First-principles data

[PBEsol] NiAgIr2 (P4/mmm, No. 123): density of states within about 0.2 eV of the Fermi level = 1.403 states/eV per atom, shear modulus (Hill average) = 95.72 GPa, Young's modulus (Hill average) = 255.8 GPa, elastic constant C11 = 380.9 GPa, elastic constant C12 = 225.5 GPa, elastic constant C13 = 211.8 GPa
[PBEsol on HSE06 bands with spin–orbit coupling] cubic AlSb: electron mobility at 300 K (mean over directions) = 344.4 cm²/(V s), electron mobility at 300 K (in the strained plane, on average) = 344.4 cm²/(V s), electron mobility at 300 K (normal to the strained plane) = 344.4 cm²/(V s), hole mobility at 300 K (mean over directions) = 463.7 cm²/(V s), hole mobility at 300 K (in the strained plane, on average) = 463.7 cm²/(V s), hole mobility at 300 K (normal to the strained plane) = 463.7 cm²/(V s); vs experiment: electron mobility 200 cm²/(V s) (ZnS type), hole mobility 0.04 m²/(V s) (zincblende, 298 K)
[PBEsol] rock-salt SrO (Fm-3m, No. 225), +1% biaxial strain in the (111) plane: lowest optical phonon at the zone centre (negative if imaginary) = 196.9 cm⁻¹
[PBEsol] D022 TiAl3 (I4/mmm), at 3 GPa: lowest optical phonon at the zone centre (negative if imaginary) = 211.0 cm⁻¹, resistivity from phonons at 300 K (in the basal plane) = 8.958 μΩ cm, resistivity from phonons at 300 K (along c) = 9.645 μΩ cm, electron-phonon coupling constant λ = 0.154, electrons' mean free path at 300 K = 16.44 nm; vs experiment: TiAl3 (I4/mmm): resistivity 20 μΩ cm (film, approximate value)